Q: What does transition-state theory on r²SCAN+rVV10 (no better than guessing on published processes) give for the initial uptake of tricarbonyl(trimethylenemethane)ruthenium after the inhibitor ethanol (100 Pa; a layer with a one-molecule gap in each cell wherever it stays) on Cu₂O(100) representing native copper oxide (bridging OH density 5.6 nm⁻²) versus a-SiO₂ (OH density 4.1 nm⁻²) (P_prec = 10 Pa) (remark: this method missed its lab check on sticking probabilities; first steps on ideal surfaces, not a film's selectivity; one patch of a glass that a learned potential made; the limits are for a further step that takes 1 s or no time; the reference surface relaxed to a lower form; the slab has a lower form; this approach missed its lab check on selectivity; uptake on oxidised Cu may be too low)?
A: The lower-bound log₁₀ uptake-rate ratio, oxidised Cu/SiO₂, at 150 °C is -18.2, the lower-bound log₁₀ uptake-rate ratio, oxidised Cu/SiO₂, at 250 °C is -14.7, the lower-bound log₁₀ uptake-rate ratio, oxidised Cu/SiO₂, at 350 °C is -12.2, the upper estimate of the log10 relative uptake rate, surface-oxidized Cu versus SiO₂, at 150 °C is -12.7, the upper estimate of the log10 relative uptake rate, surface-oxidized Cu versus SiO₂, at 250 °C is -8.6 and the upper estimate of the log10 relative uptake rate, surface-oxidized Cu versus SiO₂, at 350 °C is -5.0.